monoclinic Pt3Au2 (#12) | DFT (PBEsol) | density of states within about 0.4 eV of the Fermi level: 0.959 states/eV per atom
orthorhombic Zr4VC2N3 (#44) | SCAN+rVV10 | density of states within about 0.4 eV of the Fermi level: 0.389 states/eV per atom
orthorhombic CdHg2Te3 (#22), Ga substituting for Hg (Ga_{Hg}), 1 in every 10 substituted | DFT (r2SCAN) | density of states within about 0.4 eV of the Fermi level: 0.355 states/eV per atom
Ta2W3C5 (Cm), V substituting for W (site 2 of 2), 1 in 9 | DFT (r2SCAN) | density of states within about 0.4 eV of the Fermi level: 0.537 states/eV per atom
monoclinic Nb2Ru2Al (#12) | HLE17 | density of states within about 0.4 eV of the Fermi level: 0.887 states/eV per atom
Sr2MgGa3Al4 (C222) | r²SCAN+SOC | density of states within about 0.4 eV of the Fermi level: 0.240 states/eV per atom
monoclinic Hf2Co3Si4 (#14), neutral Hf vacancy (V_{Hf}), calculated in a cell of 36 atoms | DFT (PBEsol) | density of states within about 0.4 eV of the Fermi level: 0.529 states/eV per atom
FeCu2Al4 (I4/mmm) | OFR2 | density of states within about 0.4 eV of the Fermi level: 0.491 states/eV per atom
hexagonal Y2RhSi3 (#194), Lu substituting for Y (Lu_{Y}) (next to 12 Si), 1 in every 8 substituted | hybrid DFT (HSE06) | density of states within about 0.4 eV of the Fermi level: 0.243 states/eV per atom
AuAg2 (Fddd), Pd substituting for Au, 1 in 8 | DFT (PBEsol) | density of states within about 0.4 eV of the Fermi level: 0.307 states/eV per atom
rhombohedral VRuCoSi3 (#160), neutral interstitial H atom (H_{i}), calculated in a cell of 24 atoms | r²SCAN+SOC | density of states within about 0.4 eV of the Fermi level: 0.491 states/eV per atom
tetragonal NbPd5Zn (#123) | hybrid DFT (HSE06) | density of states within about 0.4 eV of the Fermi level: 0.164 states/eV per atom
cubic MgTaRu2 (#225), Hf substituting for Ta (Hf_{Ta}), x_Hf = 25% | DFT (r2SCAN) (remark: doubtful: differences from other cells or methods may come from unequal k-meshes, smearings or other settings) | density of states within about 0.4 eV of the Fermi level: 0.762 states/eV per atom
cubic CaMgAgGa (#216) | hybrid DFT (HSE06) | density of states within about 0.4 eV of the Fermi level: 0.380 states/eV per atom
TaNbW2 (Pmmm), neutral Ta vacancy, 32-atom cell | SOGGA | density of states within about 0.4 eV of the Fermi level: 0.741 states/eV per atom
orthorhombic Zr2Ti3C5 (#71) | DFT (PBEsol) | density of states within about 0.4 eV of the Fermi level: 0.167 states/eV per atom
tetragonal CaRuB (#129), neutral B vacancy (V_{B}), calculated in a cell of 24 atoms | hybrid DFT (HSE06) | density of states within about 0.4 eV of the Fermi level: 0.517 states/eV per atom
triclinic Y3Co2Sn3 (#2) | HSE12 | density of states within about 0.4 eV of the Fermi level: 0.380 states/eV per atom
trigonal BaLaZn2Si2 (#164) | WC | density of states within about 0.4 eV of the Fermi level: 0.514 states/eV per atom
tetragonal RhHg2 (#123), neutral Hg antisite on the Rh site (Hg_{Rh}), calculated in a cell of 24 atoms | DFT (PBEsol) | density of states within about 0.4 eV of the Fermi level: 0.381 states/eV per atom
tetragonal Pd5AgSe (#123), Pt substituting for Pd (Pt_{Pd}) (12-fold site), 1 in every 20 substituted | DFT (PBEsol) | density of states within about 0.4 eV of the Fermi level: 0.571 states/eV per atom
hexagonal Sb2Te (P-3m1), Se substituting for Te (6-fold site), 1 in 12 | r²SCAN+rVV10 (remark: doubtful) | density of states within about 0.4 eV of the Fermi level: 0.141 states/eV per atom
tetragonal Hf3Al2 (#136) | hybrid DFT (HSE06) | density of states within about 0.4 eV of the Fermi level: 0.667 states/eV per atom
cubic Au (#229) | HISS (remark: doubtful) | density of states within about 0.4 eV of the Fermi level: 0.259 states/eV per atom